DFT results

| Crystal | Symmetry | System | Functional | Result | experiment |
|---|---|---|---|---|---|
| rhombohedral Be3CuTi2 | R-3m | - | DFT-LDA | crystal density 4.71 g/cm³; DOS at the Fermi level 0.72 per eV per atom | - |
| rhombohedral PtMgO3 | R-3 | - | vdW-DF-cx | crystal density 8.19 g/cm³; E_hull (compound itself excluded from the hull) 9 meV/atom | - |
| tetragonal WTl4O5 | I4 | - | DFT (r2SCAN) | crystal density 9.85 g/cm³; E_hull (compound itself excluded from the hull) -3 meV/atom; cohesive energy of the solid 4.49 eV/atom | - |
| tetragonal Al2Ga2Sm | I4/mmm | - | DFT (r2SCAN) | crystal density 5.93 g/cm³; E_hull (compound itself excluded from the hull) 9 meV/atom; DOS at the Fermi level 0.40 per eV per atom | - |
| LiInSiTe4 | I-4 | - | r2SCAN+rVV10 | crystal density 4.72 g/cm³; E_hull (compound itself excluded from the hull) 21 meV/atom; cohesive energy of the solid 3.18 eV/atom | - |
| rhombohedral AlMg2SbO6 | R3 | - | DFT (r2SCAN) | crystal density 4.77 g/cm³; E_hull (compound itself excluded from the hull) 0 meV/atom; cohesive energy of the solid 5.28 eV/atom | - |
| rhombohedral MnMgGd2O6 | R-3 | - | r2SCAN+U | crystal density 7.37 g/cm³; E_hull (compound itself excluded from the hull) 32 meV/atom | - |
| monoclinic CaGe3Se4 | Pm | - | DFT (r2SCAN) | crystal density 4.81 g/cm³; E_hull (compound itself excluded from the hull) 72 meV/atom; cohesive energy of the solid 3.67 eV/atom | - |
| tetragonal SnBa4TeS4 | P4/nmm | - | DFT (r2SCAN) | crystal density 4.63 g/cm³; E_hull (compound itself excluded from the hull) 23 meV/atom; cohesive energy of the solid 4.52 eV/atom | - |
| tetragonal Cu4Rb4Br7Cl4 | P4/mmm | non-spin-polarized | r2SCAN+rVV10 | crystal density 4.25 g/cm³; cohesive energy of the solid 3.08 eV/atom; DOS at the Fermi level 0.318 per eV per atom | - |
| antiperovskite Sc3InC | Pm-3m | - | DFT (PBEsol) | crystal density 4.76 g/cm³; DOS at the Fermi level 0.09 per eV per atom | - |
| monoclinic Ti4Li3O9 | Cm | - | DFT (r2SCAN) | crystal density 3.66 g/cm³; E_hull (compound itself excluded from the hull) 64 meV/atom; cohesive energy of the solid 6.05 eV/atom; DOS at the Fermi level 0.26 per eV per atom | - |
| monoclinic RuGaKO4 | C2 | - | DFT (PBE) | crystal density 3.76 g/cm³; cohesive energy of the solid 4.45 eV/atom | - |
| trigonal Cu3BiI6 | P-31m | - | r2SCAN+rVV10 | crystal density 5.95 g/cm³; E_hull (compound itself excluded from the hull) 17 meV/atom; cohesive energy of the solid 2.67 eV/atom | - |
| rhombohedral Ag2Pa | R-3m | - | r2SCAN+rVV10 | crystal density 12.23 g/cm³; E_hull (compound itself excluded from the hull) 140 meV/atom; cohesive energy of the solid 4.19 eV/atom; DOS at the Fermi level 1.30 per eV per atom | - |
| monoclinic cobalt trifluoride (CoF3) | P2_1/c | - | r2SCAN+U | crystal density 3.92 g/cm³ | CoF3 (hexagonal, R-3c): density = 3.88 g/cm³ |
| orthorhombic Re3CrB2 | Cmmm | - | DFT (r2SCAN) | crystal density 15.75 g/cm³; cohesive energy of the solid 6.69 eV/atom; DOS at the Fermi level 0.45 per eV per atom | - |
| trigonal manganese silicon telluride (Mn3Si2Te6) | P-31c | - | DFT (r2SCAN) | crystal density 5.31 g/cm³; cohesive energy of the solid 3.33 eV/atom | - |
| rhombohedral TcFe2ZnO6 | R3 | - | DFT (r2SCAN) | crystal density 5.94 g/cm³ | - |
| orthorhombic AlCuTi | Cmcm | - | DFT (r2SCAN) | crystal density 5.31 g/cm³; E_hull (compound itself excluded from the hull) -31 meV/atom; cohesive energy of the solid 4.46 eV/atom; DOS at the Fermi level 0.45 per eV per atom | - |
| rhombohedral InCu6Mn | R-3m | - | DFT (r2SCAN) | crystal density 8.71 g/cm³; E_hull (compound itself excluded from the hull) 72 meV/atom; cohesive energy of the solid 3.60 eV/atom; DOS at the Fermi level 0.30 per eV per atom | - |
| monoclinic hafnium oxide | - | - | r2SCAN+rVV10 | crystal density 10.20 g/cm³; cohesive energy of the solid 7.99 eV/atom | density = 10.108 g/cm³ (monoclinic, baddeleyite type, 298 K, X-ray density), cohesive energy = 7.81 eV per atom (monoclinic, atomization enthalpy at 298 K, thermochemical cycle) |
| B2SeS2 | P21/m | - | r2SCAN+rVV10 | crystal density 2.46 g/cm³; cohesive energy of the solid 4.64 eV/atom | - |
| tetragonal Bi2Eu | I4_1/amd | - | DFT (r2SCAN) | crystal density 9.85 g/cm³; E_hull (compound itself excluded from the hull) 9 meV/atom; cohesive energy of the solid 2.97 eV/atom; DOS at the Fermi level 0.47 per eV per atom | - |